{"compound": "O1 Sc2 Y2", "space_group": "P4/mmm", "system": "(110) face", "method": "r2SCAN+rVV10", "specific surface energy [J/m^2]": 1.32}
{"compound": "Hf5 Pd16 Sc1 Si7", "space_group": "Pmm2", "system": "(110) face", "method": "DFT (r2SCAN)", "specific surface energy [J/m^2]": 1.82}
{"compound": "Tb3Au3GeSb3", "space_group": "R3c", "system": "(32-51) surface", "method": "DFT (r2SCAN)", "specific surface energy [J/m^2]": 0.93}
{"compound": "Hf2 Lu1 N3 O1", "space_group": "Cmcm", "system": "(130) face", "method": "DFT (r2SCAN)", "specific surface energy [J/m^2]": 1.68}
{"compound": "Lu2 O7 Sc3", "space_group": "C2/m", "system": "(001) face", "method": "DFT (PBEsol)", "specific surface energy [J/m^2]": 1.41}
{"compound": "Ge1 O12 Sr4 Ti3", "space_group": "P4/mnc", "system": "(100) face", "method": "DFT (r2SCAN)", "specific surface energy [J/m^2]": 1.24}
{"compound": "In6 Se7", "space_group": "P2_1/m", "system": "(10-2) face", "method": "r2SCAN+rVV10", "specific surface energy [J/m^2]": 0.41}
{"compound": "Cu1 S14 Tl1 Zn12", "space_group": "R3", "system": "(14-50) face", "method": "DFT (r2SCAN)", "specific surface energy [J/m^2]": 0.54}
{"compound": "C3 Ge1 Si2", "space_group": "Cmc2_1", "system": "(310) face", "method": "r2SCAN+rVV10", "specific surface energy [J/m^2]": 2.66}
{"compound": "La7PdTa7MoO32", "space_group": "P1", "system": "(100) surface", "method": "DFT (r2SCAN)", "specific surface energy [J/m^2]": 0.89}
{"compound": "γ-germanium nitride", "space_group": "Fd-3m", "system": "(311) face", "method": "DFT (r2SCAN)", "remark": "may be polar", "specific surface energy [J/m^2]": 2.21}
{"compound": "ordered Ge0.5Si0.5B3", "space_group": "Imma", "system": "(130) face", "method": "DFT (r2SCAN)", "specific surface energy [J/m^2]": 2.23}
{"compound": "Cd2 Mg1 P2", "space_group": "P-3m1", "system": "(01-12) face", "method": "r2SCAN+rVV10", "specific surface energy [J/m^2]": 0.75}
{"compound": "NaAlO2", "space_group": "Cm", "system": "(130) surface", "method": "DFT (r2SCAN)", "remark": "may be polar", "specific surface energy [J/m^2]": 1.29}
{"compound": "Ni3 Sb3 Ti2", "space_group": "Imm2", "system": "(110) face, ISPIN = 1", "method": "DFT (r2SCAN)", "specific surface energy [J/m^2]": 1.44}
{"compound": "Mn2 Si1 W1", "space_group": "Fm-3m", "system": "(110) face, ISPIN = 1", "method": "DFT (r2SCAN)", "specific surface energy [J/m^2]": 3.09}
{"compound": "Ga1 Li1 O6 Si2", "space_group": "C2/c", "system": "(110) face", "method": "DFT (r2SCAN)", "specific surface energy [J/m^2]": 0.87}
{"compound": "Al2 Cs1 La3 Si2 Te2", "space_group": "R-3m", "system": "(0001) face", "method": "r2SCAN+rVV10", "specific surface energy [J/m^2]": 0.50}
{"compound": "Ba1 Pd2 Si2", "space_group": "P4/mmm", "system": "(101) face", "method": "DFT (r2SCAN)", "specific surface energy [J/m^2]": 0.89}
{"compound": "Ag7 In1 N16 P8", "space_group": "P-4", "system": "(111) face", "method": "DFT (r2SCAN)", "specific surface energy [J/m^2]": 0.99}
{"compound": "B2 Ge1 O6 Zn1", "space_group": "R-3", "system": "(01-12) face", "method": "DFT (r2SCAN)", "specific surface energy [J/m^2]": 1.02}
{"compound": "Al4 B1 F1 Ga1 H1 Na8 O26 Si6", "space_group": "P1", "system": "(001) face", "method": "DFT (r2SCAN)", "remark": "may be polar", "specific surface energy [J/m^2]": 1.33}
{"compound": "Hf1 Ni3", "space_group": "I4/mmm", "system": "(116) face, ISPIN = 1", "method": "DFT (r2SCAN)", "specific surface energy [J/m^2]": 2.28}
{"compound": "Ag1 At1 Cd26 Se26", "space_group": "R3m", "system": "(10-14) face", "method": "DFT (r2SCAN)", "specific surface energy [J/m^2]": 0.35}